crystal  symmetry  functional  result
tetragonal Cu₂MgSnTe₄  I4̄2m  r2SCAN with spin-orbit coupling  overall proportion of VBM spin polarization along one axis from r2SCAN 50 %; conduction-band-edge spin splitting calculated with r²SCAN 0.000 meV; r²SCAN linear spin-splitting constant α_CBM 0.30 eV Å; Rashba-like share of the spin pattern at the bottom of the conduction band (r2SCAN meta-GGA) 0.00 %; r²SCAN single-axis weight of the spin polarisation at the bottom of the conduction band 50 %; overall weight of one spin axis in the CB-edge spin texture with the r2SCAN meta-GGA 50 %
monoclinic Cu₂Ga₂Te₃S  C2  r2SCAN with spin-orbit coupling  overall proportion of VBM spin polarization along one axis from r2SCAN 74 %; conduction-band-edge spin splitting calculated with r²SCAN 16 meV; r²SCAN linear spin-splitting constant α_CBM 0.82 eV Å; Rashba-like share of the spin pattern at the bottom of the conduction band (r2SCAN meta-GGA) 96 %; r²SCAN single-axis weight of the spin polarisation at the bottom of the conduction band 70 %; overall weight of one spin axis in the CB-edge spin texture with the r2SCAN meta-GGA 70 %
tetragonal AgCd₂AlTe₄  I4̄2m  r2SCAN with spin-orbit coupling  overall proportion of VBM spin polarization along one axis from r2SCAN 50 %; conduction-band-edge spin splitting calculated with r²SCAN 0.000 meV; r²SCAN linear spin-splitting constant α_CBM 0.02 eV Å; Rashba-like share of the spin pattern at the bottom of the conduction band (r2SCAN meta-GGA) 0.00 %; valley splitting energy at the top of the valence band with the r2SCAN meta-GGA 0.000 meV